Within PBEsol, the (001) surface of TaNb2 intermetallic (I4/mmm) (4.9 Å thick film) is found to have a calculated band gap Eg of 0.00 eV.
Within HSE03+SOC, LaScPd2Ga2 intermetallic (P-3m1) is found to have a calculated band gap Eg of 0.00 eV.
The (001) surface of lanthanum chromium fluoride (LaCrF6) (Fm-3m) (8.4 Å thick film) was studied in HSE12s, where its calculated band gap Eg equals 6.45 eV.
The (001) surface of barium silicide (Ba2Si) (Pnma) (19.9 Å thick film) was studied in WC (remark: doubtful: the gap is so narrow that the bands may be crossed or inverted), where its calculated band gap Eg equals 0.08 eV.